Simulation summary

crystal  symmetry  case  functional  remark  result  measured
Sc$_{4}$RhPdGa$_{2}$  R$\bar{3}$m  Nb$_{\mathrm{Sc}}$ (next to 4 Ga, 3 Pd and 1 Rh), 1 out of 16  r2SCAN  -  a-axis length 4.617 Å; lattice parameter c 23.49 Å; average of the 8 shortest interatomic distances from the doping site 2.785 Å; relative change in volume per atom 0.242 %  -
SnAl4O7  Pmn21  Au substituting for Sn, 1 in 4  HSE06  -  computed max. energy gap near E$_{F}$ 3.035 eV; computed energy of the lowest unoccupied state relative to the highest occupied state 1.328 eV; cell spin magnetic moment 1 Bohr magnetons; maximum site-projected spin moment 0.478 Bohr magnetons  -
Si7C3  I-4m2  neutral C vacancy (site 2 of 2), 50-atom cell, C-rich  mBEEF  doubtful: it includes the strain energy of another functional's geometry  energy of formation 4.11 eV  -
Cu2Al3  P-3m1  -  TM  -  density of states within about 0.4 eV of the Fermi energy 0.258 states/eV per atom  -
Ag$_{4}$Cu$_{3}$  C2/m  (001) surface plane, 22.6 Å thick  HISS  -  density of states within about 0.2 eV of the Fermi energy 0.222 states/eV per atom  -
La$_{2}$PtCu$_{3}$Al$_{4}$  P$\bar{4}$m2  -  vdW-DF3-opt1  -  density of states within about 0.4 eV of the Fermi energy 0.652 states/eV per atom  -
ordered Ba$_{1.5}$Sr$_{0.5}$SH$_{2}$  Cm  -  PET-MAD-S 1.6 (machine-learned potential)  -  G$_{VRH}$ 27.73 GPa; E$_{VRH}$ 67.27 GPa; largest normal-mode wavenumber at the simulation cell's Brillouin-zone center 879.6 cm^-1; E$_{mix}$ (ref. Ba$_{2}$SH$_{2}$ and Sr$_{2}$SH$_{2}$, both P$\bar{3}$m1) 10.35 meV per atom; Poisson's ratio (Hill) 0.213; longitudinal sound velocity v$_{l}$ (polycrystalline) 4.438 km s⁻¹  -
In$_{5}$GaP$_{4}$As$_{2}$  P$\bar{4}$m2  Ge$_{\mathrm{In}}$ (next to 2 As and 2 P), 1 out of 10  rMS-RPBEl  -  computed max. energy gap near E$_{F}$ 0.316 eV; computed energy of the lowest unoccupied state relative to the highest occupied state 0.000 eV  -
W  Pm$\bar{3}$n  (110) surface plane, 4.4 Å thick  HSE03  -  computed VBM–CBM gap 0.00 eV  bulk W (β, Pm-3n): band gap 0 eV (a metal, no gap)
La$_{5}$PSe$_{4}$  I4/mmm  V$_{\mathrm{La}}^{×}$ (next to 1 P and 5 Se), 30-atom supercell  HSE06  -  density of states within about 0.4 eV of the Fermi energy 0.360 states/eV per atom  -
RbBeCl$_{3}$  Cmc2$_{1}$  -  PBEsol  -  lowest zone-centre optic mode frequency (negative when imaginary) 39.83 cm^-1  -
rock-salt ZnO  Fm$\bar{3}$m  P$_{\mathrm{O}}$, 1 out of 27  SevenNet-l3i5 (machine-learned potential)  -  substitution energy E$_{sub}$ 4.15 eV  -